Task: estimate the r2SCAN result for PbZrS3 in Pnma.
Answer: bulk modulus 32 GPa

Task: estimate the HSE06 result for DyI3 in P-31m, No. 162 (remark: 4f levels left out).
Answer: theoretical band gap 3.59 eV

Q: What does PBE give for LiC2 in P6/mmm, No. 191?
A: The density is 2.53 g/cm³, the cohesive energy is 5.59 eV/atom and the states at Fermi level is 0.08 per eV per atom.

Q: What does PBEsol give for K2AgF6 in C2/m (compare: mixture)?
A: The volume in PBEsol is 15.12 Å³ per atom, the formation energy in PBEsol is -1.828 eV per atom and the largest moment on an atom in PBEsol is 0.33 μB.

Q: What does r2SCAN give for LiFe3CoSi5 in Cm?
A: The density is 6.02 g/cm³, the energy above competing phases is 152 meV/atom, the cohesive energy is 4.54 eV/atom and the states at Fermi level is 0.11 per eV per atom.

Q: What does r2SCAN give for TaRe in Fd-3m?
A: The density is 18.96 g/cm³, the energy above competing phases is 281 meV/atom, the cohesive energy is 7.98 eV/atom and the states at Fermi level is 0.65 per eV per atom.

Q: What does r2SCAN+U+rVV10 give for NiVOF5 in P-1, No. 2?
A: The largest atomic moment is 1.73 μB and the lead of parallel spins over the best other order is -3 meV per magnetic atom.

Q: What does r2SCAN+rVV10 give for NaInSnSe4 in I-4, No. 82?
A: The energy of formation is -0.72 eV/atom.

Task: estimate the r2SCAN+U, with Ho³⁺ and U = 5 eV result for Ba3Ho4O9 in R3, No. 146 (U: 5, valence: 3).
Answer: position of the highest filled 4f level by r2SCAN+U -1.8 eV and position of the lowest empty 4f level by r2SCAN+U 5.7 eV

Q: What does r2SCAN give for Ba2YGaTe5 in Ima2?
A: The net moment is 0.00 μB/atom.

Q: What does r2SCAN+U give for Cs3NiO2(O2)2 in Imma?
A: The net moment is 0.30 μB/atom.

Q: What does r2SCAN+U give for MnCrO2(OH)2 in Cc?
A: The volume is 8.1 Å³/atom.

Task: estimate the r2SCAN+rVV10 result for β-In2Se3.
Answer: density 6.09 g/cm³, energy above competing phases 14 meV/atom and cohesive energy 3.34 eV/atom
Experiment gives In2Se3 (P63/mmc) a density of 5.67 g/cm³. Experiment gives In2Se3 (phase not stated) a cohesive energy of 3.05 eV per atom (heats of formation).

Task: estimate the PBE result for Ca2ReN3 in C2/c, No. 15 (without spin polarization).
Answer: energy of formation -0.74 eV/atom

Task: estimate the PBE result for cubic Ti2C.
Answer: density 4.45 g/cm³, energy above competing phases -19 meV/atom, cohesive energy 6.81 eV/atom and states at Fermi level 0.38 per eV per atom

Task: estimate the r2SCAN result for SrRh2Zn2 in I4/mmm, No. 139.
Answer: net moment 0.00 μB/atom